Simulation summary

Within r²SCAN+rVV10, CsK₂AgI₄ (#63) is found to have a 5p orbital population per Cs atom (occupied states) of 6.0, an occupied Cs 5p band centre relative to the VBM of -7.48 eV, a 3p orbital population per K atom (occupied states) of 6.0, an occupied K 3p band centre relative to the VBM of -12.58 eV, a 4d orbital population per Ag atom (occupied states) of 10 and an occupied Ag 4d band centre relative to the VBM of -2.51 eV.

Within r²SCAN, YMgCu10 (Pmmm) is found to have a 4d orbital population per Y atom (occupied states) of 2.3, a band center ε_4d − EF of occupied Y states of -2.96 eV, a 3d orbital population per Cu atom (occupied states) of 9.8 and a band center ε_3d − EF of occupied Cu states of -3.22 eV.

Within r²SCAN, Mg3Zn4Ga4 (Immm) is found to have a 3d orbital population per Zn atom (occupied states) of 10, a band center ε_3d − EF of occupied Zn states of -7.97 eV, a 4s orbital population per Ga atom (occupied states) of 1.5, a band center ε_4s − EF of occupied Ga states of -6.84 eV, a 4p orbital population per Ga atom (occupied states) of 3.3 and a band center ε_4p − EF of occupied Ga states of -3.38 eV.

Within r²SCAN, LiAgCl2 (I-42d) is found to have a 4d orbital population per Ag atom (occupied states) of 9.9, an occupied Ag 4d band centre relative to the VBM of -1.57 eV, a 3p orbital population per Cl atom (occupied states) of 5.7 and an occupied Cl 3p band centre relative to the VBM of -2.63 eV.

Within r²SCAN, Ag₆AuIn (#123) is found to have a 4d orbital population per Ag atom (occupied states) of 9.8, a band center ε_4d − EF of occupied Ag states of -4.93 eV, a 5d orbital population per Au atom (occupied states) of 9.8, a band center ε_5d − EF of occupied Au states of -4.31 eV, a 5s orbital population per In atom (occupied states) of 1.4 and a band center ε_5s − EF of occupied In states of -5.94 eV.

Within r²SCAN, TiTaNi₁₄ (#123) is found to have a 3d orbital population per Ti atom (occupied states) of 2.9, a band center ε_3d − EF of occupied Ti states of -2.83 eV, a 5d orbital population per Ta atom (occupied states) of 4.2, a band center ε_5d − EF of occupied Ta states of -3.62 eV, a 3d orbital population per Ni atom (occupied states) of 8.8 and a band center ε_3d − EF of occupied Ni states of -2.25 eV.

Ga₂TeSeS (#9) was studied in r²SCAN+rVV10, where its 4s orbital population per Ga atom (occupied states) equals 1.1, its occupied Ga 4s band centre relative to the VBM equals -8.05 eV, its 4p orbital population per Ga atom (occupied states) equals 1.7, its 5s orbital population per Te atom (occupied states) equals 1.7, its occupied Te 5s band centre relative to the VBM equals -10.96 eV and its 5p orbital population per Te atom (occupied states) equals 4.3.

Within r²SCAN, TiAgAl₆ (#187) is found to have a 3d orbital population per Ti atom (occupied states) of 3.2, a band center ε_3d − EF of occupied Ti states of -1.43 eV, a 4d orbital population per Ag atom (occupied states) of 9.7, a band center ε_4d − EF of occupied Ag states of -6.00 eV, a 3p orbital population per Al atom (occupied states) of 2.2 and a band center ε_3p − EF of occupied Al states of -4.07 eV.

Within r²SCAN+rVV10, C14H17NO2 (P21) is found to have a 2p orbital population per N atom (occupied states) of 3.3 and an occupied N 2p band centre relative to the VBM of -4.47 eV.

strontium selenite (#14) was studied in r²SCAN, where its 4p orbital population per Se atom (occupied states) equals 2.1, its occupied Se 4p band centre relative to the VBM equals -4.61 eV, its 2p orbital population per O atom (occupied states) equals 5.0 and its occupied O 2p band centre relative to the VBM equals -2.29 eV.

Within r²SCAN, La₃Rh₂IrSn₃ (#189) is found to have a 5d orbital population per Ir atom (occupied states) of 8.1, a band center ε_5d − EF of occupied Ir states of -2.53 eV, a 5s orbital population per Sn atom (occupied states) of 1.3, a band center ε_5s − EF of occupied Sn states of -7.55 eV, a 5p orbital population per Sn atom (occupied states) of 2.7 and a band center ε_5p − EF of occupied Sn states of -2.75 eV.

Pd₈Al₂Sb (#12) was studied in r²SCAN, where its 5p orbital population per Sb atom (occupied states) equals 3.2 and its band center ε_5p − EF of occupied Sb states equals -4.48 eV.

Y₆BiSe₅ (#12) was studied in r²SCAN+rVV10, where its 4d orbital population per Y atom (occupied states) equals 2.2, its 6s orbital population per Bi atom (occupied states) equals 1.5, its band center ε_6s − EF of occupied Bi states equals -11.69 eV, its 6p orbital population per Bi atom (occupied states) equals 3.9, its band center ε_6p − EF of occupied Bi states equals -2.91 eV and its 4p orbital population per Se atom (occupied states) equals 4.6.

Within r²SCAN, MnSnSb (#69) is found to have a 3d orbital population per Mn atom (occupied states) of 5.7, a band center ε_3d − EF of occupied Mn states of -2.99 eV, a 5s orbital population per Sn atom (occupied states) of 1.6, a band center ε_5s − EF of occupied Sn states of -6.95 eV, a 5p orbital population per Sn atom (occupied states) of 2.7 and a band center ε_5p − EF of occupied Sn states of -3.22 eV.

C₂₄H₂₀N₂O₁₀ (#1) was studied in r²SCAN+rVV10, where its 2p orbital population per N atom (occupied states) equals 3.5 and its occupied N 2p band centre relative to the VBM equals -6.75 eV.

Within r²SCAN, Sc₄Pd₂PtAu (#166) is found to have a 3d orbital population per Sc atom (occupied states) of 1.8, a band center ε_3d − EF of occupied Sc states of -2.59 eV, a 4d orbital population per Pd atom (occupied states) of 9.3, a band center ε_4d − EF of occupied Pd states of -3.54 eV, a 5d orbital population per Pt atom (occupied states) of 9.0 and a band center ε_5d − EF of occupied Pt states of -3.95 eV.

Within r²SCAN+rVV10, C₁₃H₁₃ClN₂O (#2) is found to have a 2p orbital population per C atom (occupied states) of 2.7, an occupied C 2p band centre relative to the VBM of -5.45 eV, a 1s orbital population per H atom (occupied states) of 0.6, an occupied H 1s band centre relative to the VBM of -6.66 eV, a 2p orbital population per O atom (occupied states) of 5.0 and an occupied O 2p band centre relative to the VBM of -4.20 eV.

Mg₂CuAuBi₂ (#6) was studied in r²SCAN, where its 6p orbital population per Bi atom (occupied states) equals 4.2 and its band center ε_6p − EF of occupied Bi states equals -3.43 eV.

Within r²SCAN, MgAgZn (#187) is found to have a 4d orbital population per Ag atom (occupied states) of 9.9, a band center ε_4d − EF of occupied Ag states of -5.39 eV, a 3d orbital population per Zn atom (occupied states) of 10 and a band center ε_3d − EF of occupied Zn states of -7.67 eV.

RbK(OH)Cl (#11) was studied in r²SCAN, where its 4p orbital population per Rb atom (occupied states) equals 6.0, its occupied Rb 4p band centre relative to the VBM equals -9.11 eV, its 3p orbital population per K atom (occupied states) equals 6.0, its occupied K 3p band centre relative to the VBM equals -11.85 eV, its 2p orbital population per O atom (occupied states) equals 5.2 and its occupied O 2p band centre relative to the VBM equals -0.92 eV.

Within r²SCAN, PdAlIrO6 (P-31c) is found to have a 4d orbital population per Pd atom (occupied states) of 8.0, a band center ε_4d − EF of occupied Pd states of -3.98 eV, a 3p orbital population per Al atom (occupied states) of 0.6, a band center ε_3p − EF of occupied Al states of -5.48 eV, a 5d orbital population per Ir atom (occupied states) of 6.3 and a band center ε_5d − EF of occupied Ir states of -4.63 eV.

KHgSbBr₆ (#149) was studied in r²SCAN+rVV10, where its 3p orbital population per K atom (occupied states) equals 6.0, its occupied K 3p band centre relative to the VBM equals -12.46 eV, its 5d orbital population per Hg atom (occupied states) equals 10, its occupied Hg 5d band centre relative to the VBM equals -5.87 eV, its 5s orbital population per Sb atom (occupied states) equals 2.0 and its occupied Sb 5s band centre relative to the VBM equals -7.43 eV.

Within r²SCAN, Y₆Au₂C (#14) is found to have a 4d orbital population per Y atom (occupied states) of 2.0, a band center ε_4d − EF of occupied Y states of -1.65 eV, a 5d orbital population per Au atom (occupied states) of 9.5, a band center ε_5d − EF of occupied Au states of -4.97 eV, a 2p orbital population per C atom (occupied states) of 3.4 and a band center ε_2p − EF of occupied C states of -2.28 eV.

Within r²SCAN+rVV10, Ba₈Rh₂Au (#12) is found to have a 5p orbital population per Ba atom (occupied states) of 6.0, a band center ε_5p − EF of occupied Ba states of -14.20 eV, a 4d orbital population per Rh atom (occupied states) of 9.1, a band center ε_4d − EF of occupied Rh states of -1.87 eV, a 5d orbital population per Au atom (occupied states) of 9.8 and a band center ε_5d − EF of occupied Au states of -4.72 eV.

Within r²SCAN, Ti₄Nb₃Sn (#123) is found to have a 3d orbital population per Ti atom (occupied states) of 2.9, a band center ε_3d − EF of occupied Ti states of -1.28 eV, a 4d orbital population per Nb atom (occupied states) of 4.5, a band center ε_4d − EF of occupied Nb states of -1.51 eV, a 5s orbital population per Sn atom (occupied states) of 1.3 and a band center ε_5s − EF of occupied Sn states of -8.29 eV.

Within r²SCAN, LaYFe₂Si₂ (#99) is found to have a 3d orbital population per Fe atom (occupied states) of 6.8, a band center ε_3d − EF of occupied Fe states of -2.52 eV, a 3p orbital population per Si atom (occupied states) of 3.2 and a band center ε_3p − EF of occupied Si states of -2.99 eV.

AuSb (#194) was studied in r²SCAN, where its 5d orbital population per Au atom (occupied states) equals 9.6, its band center ε_5d − EF of occupied Au states equals -5.18 eV, its 5s orbital population per Sb atom (occupied states) equals 1.9, its band center ε_5s − EF of occupied Sb states equals -9.41 eV, its 5p orbital population per Sb atom (occupied states) equals 3.4 and its band center ε_5p − EF of occupied Sb states equals -3.60 eV.

Within r²SCAN+rVV10, C26H34Ag2N10O6 (P-1) is found to have a 2p orbital population per N atom (occupied states) of 3.9, an occupied N 2p band centre relative to the VBM of -4.37 eV, a 1s orbital population per H atom (occupied states) of 0.6 and an occupied H 1s band centre relative to the VBM of -6.16 eV.

MgMo₆S₈ (#148) was studied in r²SCAN, where its 4d orbital population per Mo atom (occupied states) equals 5.2, its band center ε_4d − EF of occupied Mo states equals -2.67 eV, its 3p orbital population per S atom (occupied states) equals 4.5 and its band center ε_3p − EF of occupied S states equals -3.85 eV.

KY(SeO3)2 (Pnma) was studied in r²SCAN, where its 2p orbital population per O atom (occupied states) equals 4.9 and its occupied O 2p band centre relative to the VBM equals -2.48 eV.

Within r²SCAN+rVV10, Rb₅PtAs₂ (#194) is found to have a 4p orbital population per As atom (occupied states) of 4.4 and a band center ε_4p − EF of occupied As states of -1.72 eV.

Ba4Sn3MoO12 (I4/mmm) was studied in r²SCAN+U, where its 5p orbital population per Ba atom (occupied states) equals 5.9, its occupied Ba 5p band centre relative to the VBM equals -11.68 eV, its 5s orbital population per Sn atom (occupied states) equals 0.6, its occupied Sn 5s band centre relative to the VBM equals -8.02 eV, its 5p orbital population per Sn atom (occupied states) equals 0.9 and its occupied Sn 5p band centre relative to the VBM equals -5.32 eV.